First-principles data

Crystal, Space group, Case, Functional, Remark, Result
electron-attachment-induced SiH3 loss from gas-phase CH2(SiH3)2 giving CH2SiH3⁻, -, "parent molecule: 1,3-disilapropane", PBE0-D3(BJ)//ωB97X-D3(BJ), not checked against measurements, reaction threshold energy from thermochemistry at 0 K 2.68 eV
the reaction Si3H8* → SiH3SiH2SiH2* + H* on Si-terminated PtSi(011) (axes b < a < c), -, -, RPBE//rev-vdW-DF2, not checked against measurements, energy of reaction with all species adsorbed separately -1.36 eV
"aqueous conversion of [MoF2(OH)4]²⁻ (octahedral, triplet) to [MoOF2(OH)2]²⁻ (trigonal bipyramidal, singlet)", -, balanced with H2O(l), LC-ωPBE-D3(BJ)/SMD//B3LYP-D4 with no outer waters, not checked against measurements, ΔG⦵ at 25 °C 49.8 kJ mol⁻¹
"hydroxylated monoclinic HfO2(-111) with terminal and bridging OH coverages of 2.3 and 2.3 per nm², in which 3.1 OH per nm² have been replaced by F", -, cell area 1.31 nm², HSE06//r2SCAN+rVV10, -, "energy of the highest occupied electronic state in the slab's upper half, with the vacuum level at zero -8.29 eV; vacuum-referenced CBM projected on the upper half of the slab -2.26 eV"
gas-phase dissociative electron attachment e⁻ + EtC≡CEt → CH3CH2CC + C2H5⁻, -, parent molecule: 3-hexyne, B2GP-PLYP-D3(BJ)//ωB97X-D3(BJ), not checked against measurements, reaction threshold energy from thermochemistry at 0 K 5.68 eV
AlIr, "Pm-3m, #221", "freestanding (100) thin film (t = 3.14 nm), 21 atomic planes, top and bottom surfaces terminated by aluminum", RPBE on rescaled r2SCAN geometries, not checked against measurements, "energy ΔE above the bulk crystal at T = 0 K with Al metal as the reservoir for atoms in excess of stoichiometry 0.081 eV atom⁻¹; excess energy normalised by nominal surface area (T = 0 K, extra atoms referred to aluminum metal) 1.49 J/m2"
the gas-phase dissociative electron attachment e⁻ + PtI3 → PtI2⁻ + I, -, -, CCSD(T)//ωB97X-D3(BJ), "not checked against measurements; includes a large, rough spin-orbit shift", reaction threshold energy from thermochemistry at 0 K -2.30 eV
gaseous GeCp(OH), -, name: (cyclopentadienyl)(hydroxo)germanium, binary-encounter-Bethe (BEB) theory on Hartree-Fock orbitals with an ωB97M-V threshold, not checked against measurements, total cross section for ionization by electron impact at 70 eV 16.0 Å²; total cross section for ionization by electron impact at 100 eV 15.5 Å²; total cross section for ionization by electron impact at 200 eV 12.2 Å²; total cross section for ionization by electron impact at 500 eV 7.15 Å²; total cross section for ionization by electron impact at 1000 eV 4.33 Å²
Al adatom on freestanding monolayer 1T-PtS2, -, -, rev-vdW-DF2, the same atoms are lower as another defect; such values missed their lab check, transition level ε(+2/+1) measured from the VBM -0.77 eV; transition level ε(+2/+1) measured down from the CBM 2.53 eV; (+2/+1) charge transition level relative to the vacuum level -7.33 eV; transition level ε(+1/0) measured from the VBM 1.02 eV; transition level ε(+1/0) measured down from the CBM 0.74 eV; (+1/0) charge transition level relative to the vacuum level -5.54 eV
cubic indium oxide, -, "(F_i–F_i) defect complex, charge -1, spin 1/2, about C1 symmetry, nucleus: O with 4 In at 2.13 to 2.20 Å, 2.67 Å from the atom with the most spin", DFT-HSE06, -, ¹⁷O HFC principal value Aii (lowest in magnitude) 0.91 MHz; ¹⁷O HFC principal value Aii (second largest in magnitude) 1.09 MHz; ¹⁷O A-tensor eigenvalue of largest magnitude -24.9 MHz; core-polarization contribution to the ¹⁷O isotropic hyperfine coupling constant 7.13 MHz
Mo_3 supported on non-terminated Si(100) with a p(2×2) buckled-dimer structure, -, most stable 3D or vertical isomer, r2SCAN+rVV10, may include a change of the surface itself; an atom lies within the surface, "shortest Mo-Mo distance in the cluster 2.19 angstrom; min. distance to a surface silicon atom 2.48 angstrom; qB(cluster) 1.17 e; μ_spin(cluster), Hirshfeld 0.1 Bohr magnetons; energy to detach the cluster from the support with its shape held frozen (positive if bound) 9.52 eV"
β-Si3N4(0001) passivated by 6.0 NH2 and 6.0 NH per nm², -, "etch step (*N)2(*NH)SiF + ClF3(g) → (*N)2SiF2 + *NH(ClF2) (ClF3 breaking the Si-N back bond (to *NH)), cell area 1.50 nm²", rev-vdW-DF2//r2SCAN+rVV10, not checked against measurements; other bonds change too, "ΔE_rxn (separated reactants → product, most favourable site found) 1.54 eV"
holmium-doped tetragonal Hf0.5Zr0.5O2 (space group P42/nmc) with Ho on 6.25% of its cation sites and compensating vacancies on 1.56% of its O sites, -, "zero pressure, one Hf15Zr15Ho2O63 SQS", r2SCAN+rVV10, this method missed its lab check, "εr^S (static, mean) 46.5; smallest principal value of εr^S (static) 20.6; intermediate principal static dielectric constant (strain-clamped) 54.0; highest principal static relative permittivity at constant strain 64.8"
silicon nitride wet-etch step in which aqueous HF with acetic acid breaks the Si-N bond of the model cluster SiF3-NHSiH3, -, "associative reaction path, 1 M etchant as a preformed complex, 3 added explicit waters", LC-ωPBE-D3(BJ)/SMD//B3LYP-D4, this method missed its lab check; ωB97M-V's Si-N barriers are far below those from measured etch rates, "effective activation Gibbs energy at 25 °C (maximum rise above the lowest preceding minimum, reactants included) 45.0 kJ mol⁻¹; log10 k (Eyring, per bond, k in s⁻¹, 25 °C, 1 M preassociated etchant) 4.9"
a-InZnO (In:Zn = 1:3), -, "Zn atom (bonded to 4 O; 3.67 Å from the defect) at interstitial H (charge +1; as a hydroxyl; nearest metals Zn at 2.1 Å, Zn at 2.4 Å, In at 2.6 Å, In at 2.7 Å and Zn at 2.7 Å)", LAK on r2SCAN geometries, such values missed their lab check; a learned potential made the glass; includes a lasting rearrangement of the glass, QCC C_Q for Zn-67 8.1 MHz
adlayer of dmap on Ni-terminated δ-Ni2Si(100) (axes b < a < c), -, "1.57 nm² cell, dmap: 1-dimethylamino-2-propoxide", r2SCAN+rVV10//rev-vdW-DF2, not checked against measurements, "coverage-dependent average formation energy per adsorbate, θ = 0.6 nm⁻², relative to CH4, H2O, NH3 and H2 in the gas phase 2.77 eV; coverage-dependent average formation energy per adsorbate, θ = 1.3 nm⁻², relative to CH4, H2O, NH3 and H2 in the gas phase 2.83 eV; coverage-dependent average formation energy per adsorbate, θ = 1.9 nm⁻², relative to CH4, H2O, NH3 and H2 in the gas phase 2.95 eV; coverage-dependent average formation energy per adsorbate, θ = 2.5 nm⁻², relative to CH4, H2O, NH3 and H2 in the gas phase 3.35 eV; coverage-dependent average formation energy per adsorbate, θ = 3.2 nm⁻², relative to CH4, H2O, NH3 and H2 in the gas phase 3.64 eV"
adsorbate-free Ru(0001), -, "C atom (in C6H5S; bonded to 2 C and S, and to Ru of the surface) of reacted PhSH (split into C6H5S (on Ru) and H (on Ru)), 0.99 nm⁻² coverage", PBEsol ΔSCF on r2SCAN+rVV10 geometries, "its lab check passed, but had no case like this; other products may be lower", BE(C 1s) relative to the Fermi edge with single-line experimental calibration 284.80 eV
Si adatom on the Si/Ta-terminated (11-20) surface of C40 TaSi2, -, "bulk-truncated surface, most stable termination", RPBE + transition-state theory with r2SCAN vibrations, the same calculation in r2SCAN missed its lab check on pure metals' adatoms; this ideal face wouldn't be stable in equilibrium, "lg D_defect (D in cm²/s, 300 °C, ⊥ [001]) -10.3"
"bare, unpassivated (001) surface of the C54 polymorph of TiSi2", -, "surface Ti atom (bonded to 8 Si, and to 5 C of the adsorbate; 0.5 Å above the adsorbate-free surface's top heavy atom) beside reacted Pt(MeCp)Me3 (split into C3H9Pt (on Si and Ti) and C6H7 (on Ti)), 0.64 nm⁻² coverage", RPBE ΔSCF on r2SCAN+rVV10 geometries, "its lab check passed, but had no case like this; the thin slab distorts; the surface is metastable, as it has a lower form; its calibration, in a metal, may not carry over; other products may be lower", BE(Ti 2p3/2) relative to the Fermi edge with single-line experimental calibration 454.25 eV
β-silicon carbide, -, "point defect Ti_C, charge state +2, off-site Ti (interstitial–vacancy-like), free-carrier scattering neglected, defect concentration 1×10²⁰ cm⁻³", PBEsol (partly with r2SCAN force constants) + T-matrix and Boltzmann transport, "the same calculation in r2SCAN missed its lab check on dopants that give free carriers; may not be converged in the phonon mesh; from a small supercell, whose images affect the defect strongly", lattice thermal conductivity κL at 300 K in the mass-only approximation for defect scattering 285 W/m-K
amorphous TiO2, -, "reaction Ti-O + HF → Ti-F + H-O of one molecule with one Ti-O bond, at one 1.78 Å bond picked for a low transition state, with the attacked Ti bonded to 5 O, and the leaving O to 2 Ti at an angle of 131° to the bond", PBE0-D3(BJ) on r2SCAN+rVV10 geometries, "barely checked against measurements; a learned potential made the glass; other bonds change too; probably about 0.2 eV too low, to judge by coupled cluster on molecules; the search is unsure in glasses with a metal; the attacked bond doesn't fully break; the energy may include a settling of the glass", reaction barrier measured from the free molecule and the empty glass 0.00 eV
second intermediate in the aqueous cleavage of the Si-O bond of Si(OH)3-OAl(OH)2(H2O) (a cluster model of a silicate of Al) by water, -, "3 further explicit waters, in pure water, associative path; at this point: adduct", ωB97M-V/SMD//B3LYP-D4, -, Wiberg index of the scissile Si–O bond to the leaving group 0.35; IAO atomic charge at the Si centre 1.88 e; net atomic charge of the leaving O from IAO population analysis -0.86 e
bare Mo(110), -, "O atom (bonded to C, and to 2 Mo of the surface) of intact adsorbed RuCpEt(CO)2, coverage 0.89 per nm²", RPBE ΔSCF on r2SCAN+rVV10 geometries, not checked against measurements, "core-level O 1s binding-energy shift (relative to O bonded to C in gaseous RuCpEt(CO)2, after adding the adsorbate-free surface's work function) -2.75 eV"
rutile-type TiO2–GeO2 superlattice with (001) interfaces, -, "C2/m phase, 5/1 cation-layer periodicity, no external stress, ideal rutile frame with a ≤ b", r2SCAN+rVV10, this method missed its lab check; undoped rutile TiO2 comes out much too soft, a-axis soft-mode frequency 75 cm-1; polar soft-mode frequency ωSM along b 75 cm-1; soft-mode frequency ωs in the c direction 109 cm-1; a-axis soft-mode contribution normalized to the a-axis ionic dielectric constant 0.23; relative contribution of the soft mode to the lattice dielectric constant along b 0.23; soft-mode fraction of the ionic dielectric constant along c 0.57
"germanium (100) surface, initially bare with p(2×2) buckled dimers, with 3.1 × 10¹⁴ Cl atoms/cm² adsorbed", -, cell area 1.28 nm², r2SCAN+rVV10, -, "mean Bader charge before modification of surface Ge bonded to 1 Cl of the added atoms 0.07 e; ⟨q_Bader⟩ after modification, surface Ge coordinated by 1 added Cl 0.49 e; avg. Ge-Ge back bond length, surface before modification, intact bonds, surface Ge with 1 added Cl 2.500 angstrom; average length of the unbroken Ge–Ge back bonds after surface modification, for surface Ge atoms with 1 added Cl attached 2.479 angstrom"
OSG network (SiCOH) of composition Si32C16O48H32 whose bridging units are 25% CH2, -, "one NH3 molecule, one amorphous cell, at the diffusion path's bottleneck, nearest atom 0.84 Å from its center in the gas-free matrix, minimum penetrant–matrix distance H–H 1.97 Å", r2SCAN+rVV10, "not checked against measurements; the glass is a bond-switching model; what the saddle joins is unconfirmed; a lower path may be missing; the top is approximate, as no saddle converged", "permeation barrier (highest point on the lowest-barrier path through the glass, relative to the free gas) 0.73 eV; energy barrier for diffusion along the easiest path through the glass (highest point minus lowest-energy site) 1.25 eV; ZPE correction to the permeation barrier 0.09 eV"
amorphous Al2O3 with 7.2 OH per 100 Å² of surface, -, "MoO2Cl2 adsorbed on a full inhibitor layer of hexamethyldisilazane (bound by SiMe3(NHSiMe3) + H* → SiC3H9* + SiC3H11N; 2.7 per nm²), less one molecule per cell,, supercell area of 1.11 nm²", HSE06-D3(BJ)//r2SCAN+rVV10, not checked against measurements; one patch of a glass that a learned potential made; the slab has a lower form, "energy of molecular adsorption, with negative values meaning bound -1.26 eV"
gas-phase reaction Al(CH3)2Cp → Al(cyclo[CCHCHCHCH])(CH3) + CH4, -, -, transition-state theory on ωB97M-V//PBE0-D3(BJ) with Lindemann falloff, this method missed its lab check on main-group rates, log10 k (s⁻¹) at 300 °C in 100 Pa N2 -13.2
Hf substituting for one Al atom in the top layer of Al/Ni-terminated NiAl(110), -, -, rev-vdW-DF2, -, Δz of Hf from the topmost clean-surface atoms (positive outward) 0.17 angstrom; off-site displacement of Hf 0.17 angstrom; nearest-neighbor Hf–Ni distance 2.58 angstrom; nearest-neighbor Hf–Al distance 2.94 angstrom; partial charge on Hf from Bader analysis 1.28 e; Δr_max (host atoms) 0.09 angstrom
amorphous InGaZnO4 of low density (5.53 g/cm³), -, "Ga atom (bonded to 4 O at 1.84 to 1.86 Å), defect-free, quenched sample 8", LAK on r2SCAN geometries, "such values missed their lab check; a learned potential made the glass; the sign means little, as η is near 1", ⁷¹Ga QCC (C_Q) -6.9 MHz
gaseous Hf(tBu)(NMe2)3, -, -, PBE0-D3(BJ), -, "R(Hf-C), central atom-ligand 2.266 angstrom; R(Hf-N), central atom-ligand 2.026 angstrom; intrinsic atomic orbital (IAO) charge of the central Hf atom 1.35 e; q(Hf) of the central atom from Bader analysis 2.37 e"
HfO2 (amorphous) between the (111) faces of two platinum electrodes, -, Hf atom (bonded to 4 O at 1.94 to 2.14 Å and 1 Pt at 2.63 Å; 2.3 Å into the amorphous HfO2 from the electrode's outer plane) in a stack, LAK ΔSCF on r2SCAN geometries, "atoms' shifts narrowly missed their lab check; one small model of the interface; the stack has a lower, rebuilt form; the shift's zero is unsure by a few tenths of an eV; the frozen core made Hf's shifts 21% too large in test molecules", "Hf 4f BE shift (reference: mean peak position in amorphous HfO2, 3–5.5 Å from the metal) -0.65 eV"